compound; space group; theory; result
ZrTeS4; C2/m; r2SCAN+rVV10 shifted to the HSE06 gap; "refractive index at long wavelengths 3.47; electronic permittivity 12.0; refractive index at 589 nm 4.62; birefringence at long wavelengths 1.006; birefringence at 589 nm 1.920; onset of direct absorption at 1 per μm 1.63 eV"
Ce1 K1 S1 Se1; R3m; r2SCAN+rVV10 shifted to the HSE06 gap; "refractive index at long wavelengths 2.03; electronic permittivity 4.12; refractive index at 589 nm 2.09; birefringence at long wavelengths 0.092; birefringence at 589 nm 0.111; Abbe number 22"
Cl6 Cs2 La1 Rb1; C2/m; r2SCAN+rVV10 shifted to the HSE06 gap; "refractive index at long wavelengths 1.60; electronic permittivity 2.56; refractive index at 589 nm 1.62; birefringence at long wavelengths 0.010; birefringence at 589 nm 0.011; Abbe number 46"
CaGd2O4; Fd-3m; r2SCAN shifted to the HSE06 gap; "refractive index at long wavelengths 1.88; electronic permittivity 3.54; refractive index at 589 nm 1.91; Abbe number 38; onset of direct absorption at 1 per μm 5.52 eV; computed onset above band gap 0.17 eV"
Br4 F2 K2 V1; I4/mmm; r2SCAN+U+rVV10 shifted to the HSE06 gap; "refractive index at long wavelengths 1.84; electronic permittivity 3.40; refractive index at 589 nm 1.92; birefringence at long wavelengths 0.152; birefringence at 589 nm 0.194; onset of direct absorption at 1 per μm 3.03 eV"
C10H8FeN4O2; P-1; r2SCAN+rVV10 shifted to the HSE06 gap; "refractive index at long wavelengths 2.06; electronic permittivity 4.23; refractive index at 589 nm 2.21; birefringence at long wavelengths 0.227; birefringence at 589 nm 0.316; onset of direct absorption at 1 per μm 2.63 eV"
Ag2 O4 Sr1; I4_1/a; r2SCAN shifted to the HSE06 gap; "refractive index at long wavelengths 2.50; electronic permittivity 6.27; refractive index at 589 nm 2.75; birefringence at long wavelengths 0.382; birefringence at 589 nm 0.481; onset of direct absorption at 1 per μm 2.67 eV"
C12H10Br4Hg2N4; P-1; r2SCAN+rVV10 shifted to the HSE06 gap; "refractive index at long wavelengths 2.01; electronic permittivity 4.06; refractive index at 589 nm 2.15; birefringence at long wavelengths 0.512; birefringence at 589 nm 0.672; Abbe number 8.1"
Cl5 Fr4 K1; Immm; r2SCAN+rVV10 shifted to the HSE06 gap; "refractive index at long wavelengths 1.61; electronic permittivity 2.60; refractive index at 589 nm 1.63; birefringence at long wavelengths 0.002; birefringence at 589 nm 0.003; Abbe number 47"
C1 S3 Tl2; C2/c; r2SCAN+rVV10 shifted to the HSE06 gap; "refractive index at long wavelengths 2.71; electronic permittivity 7.33; refractive index at 589 nm 3.11; birefringence at long wavelengths 0.364; birefringence at 589 nm 0.584; onset of direct absorption at 1 per μm 2.42 eV"
As2 Ca1 Sr1; P-62m; r2SCAN+rVV10 shifted to the HSE06 gap; "refractive index at long wavelengths 2.78; electronic permittivity 7.71; refractive index at 589 nm 3.32; birefringence at long wavelengths 0.743; birefringence at 589 nm 1.354; onset of direct absorption at 1 per μm 2.03 eV"
Co1 Li2 O4 Sn1; C2; r2SCAN+U shifted to the HSE06 gap; "refractive index at long wavelengths 1.95; electronic permittivity 3.81; refractive index at 589 nm 2.00; birefringence at long wavelengths 0.004; birefringence at 589 nm 0.008; Abbe number 28"
Cl9 P1 Re1; P-1; r2SCAN+rVV10 shifted to the HSE06 gap; "refractive index at long wavelengths 1.93; electronic permittivity 3.73; refractive index at 589 nm 1.99; birefringence at long wavelengths 0.047; birefringence at 589 nm 0.060; Abbe number 16"
C17H17NO3; P2_1/m; r2SCAN+rVV10 shifted to the HSE06 gap; "refractive index at long wavelengths 1.84; electronic permittivity 3.37; refractive index at 589 nm 1.92; birefringence at long wavelengths 0.502; birefringence at 589 nm 0.612; Abbe number 11"
O3 Sn1 Zn1; R-3c; r2SCAN shifted to the HSE06 gap; "refractive index at long wavelengths 1.97; electronic permittivity 3.88; refractive index at 589 nm 2.02; birefringence at long wavelengths 0.041; birefringence at 589 nm 0.042; Abbe number 26"
Br6 Mn1 Na1 Np1; P-31c; r2SCAN+U+rVV10 shifted to the HSE06 gap; "refractive index at long wavelengths 1.81; electronic permittivity 3.27; refractive index at 589 nm 1.84; birefringence at long wavelengths 0.048; birefringence at 589 nm 0.056; Abbe number 35"
Rb2PrDyTe4; P2/m; r2SCAN+rVV10 shifted to the HSE06 gap; "refractive index at long wavelengths 2.49; electronic permittivity 6.18; refractive index at 589 nm 2.82; birefringence at long wavelengths 0.169; birefringence at 589 nm 0.322; onset of direct absorption at 1 per μm 2.61 eV"
Cs6 O1 S2; P2_1/c; r2SCAN+rVV10 shifted to the HSE06 gap; "refractive index at long wavelengths 2.00; electronic permittivity 4.00; refractive index at 589 nm 2.11; birefringence at long wavelengths 0.013; birefringence at 589 nm 0.020; Abbe number 12"
Li3YBi2Se6; C2/m; r2SCAN shifted to the HSE06 gap; "refractive index at long wavelengths 3.03; electronic permittivity 9.18; refractive index at 589 nm 3.48; birefringence at long wavelengths 0.150; birefringence at 589 nm 0.250; onset of direct absorption at 1 per μm 2.69 eV"
F8 Na2 Sr1 Zr1; I-4; r2SCAN shifted to the HSE06 gap; "refractive index at long wavelengths 1.45; electronic permittivity 2.10; refractive index at 589 nm 1.46; birefringence at long wavelengths 0.007; birefringence at 589 nm 0.008; Abbe number 89"
Cu3 O16 P4 Sb1; Pm; r2SCAN shifted to the HSE06 gap; "refractive index at long wavelengths 2.24; electronic permittivity 5.02; refractive index at 589 nm 1.92; birefringence at long wavelengths 0.431; birefringence at 589 nm 0.572; onset of direct absorption at 1 per μm 1.39 eV"
K2 La1 Np1 O6; Fm-3m; r2SCAN shifted to the HSE06 gap + SOC; "refractive index at long wavelengths 1.97; electronic permittivity 3.90; refractive index at 589 nm 2.04; Abbe number 19; onset of direct absorption at 1 per μm 3.27 eV; computed onset above band gap 0.52 eV"
Er2 Pa1 Rb2 S6; C2/m; r2SCAN+rVV10 shifted to the HSE06 gap; "refractive index at long wavelengths 2.10; electronic permittivity 4.41; refractive index at 589 nm 2.39; birefringence at long wavelengths 0.164; birefringence at 589 nm 0.475; onset of direct absorption at 1 per μm 2.02 eV"
Na2Cu(C5O5)2·6H2O; P-1; r2SCAN+rVV10 shifted to the HSE06 gap; "refractive index at long wavelengths 1.85; electronic permittivity 3.42; refractive index at 589 nm 1.98; birefringence at long wavelengths 0.580; birefringence at 589 nm 0.742; Abbe number 7.0"